Formula, Space group, System, Functional, Remark, Result
Ga2PN, Amm2, -, rev-vdW-DF2, -, spectral reflectance at 589 nm 31.43 %; refractive index n (λ = 589 nm) 3.444; extinction coefficient at 589 nm 0.583; refractive index n (λ = 193 nm) 1.590; extinction coefficient at 193 nm 2.344
IrGa, Pnma, -, SCAN, -, spectral reflectance at 589 nm 52.90 %; refractive index n (λ = 589 nm) 3.450; extinction coefficient at 589 nm 3.081; refractive index n (λ = 193 nm) 2.478; extinction coefficient at 193 nm 2.235
Ta2MoS4Se2, P-6m2, -, r²SCAN+rVV10, -, spectral reflectance at 589 nm 30.46 %; refractive index n (λ = 589 nm) 3.391; extinction coefficient at 589 nm 0.475; refractive index n (λ = 193 nm) 1.969; extinction coefficient at 193 nm 1.994
SrPbZn2O2S2, P3m1, -, HSE06+BSE, -, spectral reflectance at 589 nm 20.57 %; refractive index n (λ = 589 nm) 2.660
Ni9In2GaN3, P-3m1, -, PBEsol, -, spectral reflectance at 589 nm 39.68 %; refractive index n (λ = 589 nm) 3.330; extinction coefficient at 589 nm 1.826; refractive index n (λ = 193 nm) 1.299; extinction coefficient at 193 nm 1.727
Bi2SiN2O2, P-3m1, -, HSEsol, -, spectral reflectance at 589 nm 26.23 %; refractive index n (λ = 589 nm) 3.093; extinction coefficient at 589 nm 0.139; refractive index n (λ = 193 nm) 2.133; extinction coefficient at 193 nm 1.601
Mn2FePtPd2, P4mm, "uniaxial ε_[110] = +3%, ε_⊥ = 0", r2SCAN, not the ground state, spectral reflectance at 589 nm 52.31 %; refractive index n (λ = 589 nm) 2.355; extinction coefficient at 589 nm 2.915; refractive index n (λ = 193 nm) 1.047; extinction coefficient at 193 nm 1.745
TiSe, Pnma, (001) plane strained biaxially by -3.6%, r2SCAN, -, spectral reflectance at 589 nm 47.72 %; refractive index n (λ = 589 nm) 2.809; extinction coefficient at 589 nm 2.643; refractive index n (λ = 193 nm) 2.198; extinction coefficient at 193 nm 2.125
ScHfGa4, F-43m, with the lattice vectors of ScHfAl4, r2SCAN, -, spectral reflectance at 589 nm 62.09 %; refractive index n (λ = 589 nm) 4.607; extinction coefficient at 589 nm 4.143; refractive index n (λ = 193 nm) 0.951; extinction coefficient at 193 nm 2.658
WRh3, P63/mmc, -, r2SCAN, -, spectral reflectance at 589 nm 63.51 %; extinction coefficient at 589 nm 4.203; refractive index n (λ = 193 nm) 0.988
Hf3NbC2Si2, P-6m2, -, PBEsol, -, spectral reflectance at 589 nm 47.63 %; refractive index n (λ = 589 nm) 3.242; refractive index n (λ = 193 nm) 1.958; extinction coefficient at 193 nm 2.273
β-TiIr, Pm-3m, pressure: 8 GPa, r²SCAN+rVV10, -, spectral reflectance at 589 nm 41.57 %; refractive index n (λ = 589 nm) 3.514; extinction coefficient at 589 nm 1.919; refractive index n (λ = 193 nm) 1.019; extinction coefficient at 193 nm 2.812
Nb4W5Ta, P4/mmm, -, r2SCAN, -, spectral reflectance at 589 nm 54.31 %; refractive index n (λ = 193 nm) 1.094; extinction coefficient at 193 nm 3.420
α-TiAu, -, (110) plane strained biaxially by +1.5%, PBEsol, -, spectral reflectance at 589 nm 58.18 %; refractive index n (λ = 589 nm) 3.353; extinction coefficient at 589 nm 3.623; refractive index n (λ = 193 nm) 1.327; extinction coefficient at 193 nm 2.211
LaYO3, Pm-3m, -, mBJ, -, spectral reflectance at 589 nm 21.70 %; refractive index n (λ = 589 nm) 2.714; extinction coefficient at 589 nm 0.267; refractive index n (λ = 193 nm) 1.662; extinction coefficient at 193 nm 1.317
Ti2Ru2In, P4/mbm, -, r2SCAN, -, spectral reflectance at 589 nm 56.49 %; extinction coefficient at 589 nm 3.454; refractive index n (λ = 193 nm) 0.974; extinction coefficient at 193 nm 2.360
Zr2TiPd2Ni2As4, Pm, (001) plane strained biaxially by +3%, LAK, -, spectral reflectance at 589 nm 49.95 %; refractive index n (λ = 589 nm) 3.489; extinction coefficient at 589 nm 2.781; refractive index n (λ = 193 nm) 1.828; extinction coefficient at 193 nm 1.965
GaAlBi2, Fdd2, -, r2SCAN, -, spectral reflectance at 589 nm 43.67 %; refractive index n (λ = 589 nm) 3.474; extinction coefficient at 589 nm 2.157; refractive index n (λ = 193 nm) 0.728; extinction coefficient at 193 nm 2.073
Ti2VMoS8, Pmm2, -, LDA, -, spectral reflectance at 589 nm 35.76 %; refractive index n (λ = 589 nm) 3.559; refractive index n (λ = 193 nm) 1.239; extinction coefficient at 193 nm 1.723
IrRh6In, P4/mmm, under uniaxial strain of +1.5% in the [001] direction, r2SCAN, -, spectral reflectance at 589 nm 77.04 %; refractive index n (λ = 589 nm) 2.506; extinction coefficient at 589 nm 5.601; refractive index n (λ = 193 nm) 0.930; extinction coefficient at 193 nm 1.924
Sc2Cu2In, P4/mbm, -, PBEsol, -, spectral reflectance at 589 nm 54.08 %; refractive index n (λ = 589 nm) 3.045; extinction coefficient at 589 nm 3.188; refractive index n (λ = 193 nm) 1.419; extinction coefficient at 193 nm 2.061
Cu2InAlSe4, Ama2, -, r2SCAN, -, spectral reflectance at 589 nm 26.55 %; refractive index n (λ = 589 nm) 3.011; extinction coefficient at 589 nm 0.555; refractive index n (λ = 193 nm) 2.311; extinction coefficient at 193 nm 2.001
TaNiGe, P-62m, -, TPSS, -, spectral reflectance at 589 nm 51.11 %; refractive index n (λ = 589 nm) 4.101; extinction coefficient at 589 nm 2.744; refractive index n (λ = 193 nm) 2.375; extinction coefficient at 193 nm 2.266
AuZn2Ag, P4/mmm, -, r2SCAN, -, spectral reflectance at 589 nm 68.08 %; refractive index n (λ = 589 nm) 1.278; extinction coefficient at 589 nm 3.289; refractive index n (λ = 193 nm) 1.035; extinction coefficient at 193 nm 1.325